First-principles data

| compound | symmetry | case | theory | formation energy [eV per atom] | expt. |
|---|---|---|---|---|---|
| Al₈C₃₂PN₁₅H₃₂Br₂₄ | P1, triclinic | - | r2SCAN+D4 | -0.39 | - |
| Er₂SiI₂ | R-3m, rhombohedral | - | HSE06+D3 | -1.31 | - |
| GaZn₃Li | Cmcm, orthorhombic | - | r²SCAN | -0.12 | - |
| Rh₃W | P6₃/mmc, hexagonal | - | r²SCAN | -0.28 | - |
| cubic scandium oxide | - | - | r²SCAN | -3.87 | formation enthalpy = -455.4 kcal/mol (298 K) |
| Al17Ge6O36(AsO4) | Pm | no spin | r²SCAN | -2.76 | - |
| Ga₃AsS₃ | Cm, monoclinic | - | r2SCAN+rVV10 | -0.68 | - |
| Bi₃Sc₄Se | Cmmm, orthorhombic | - | r2SCAN+rVV10 | -1.07 | - |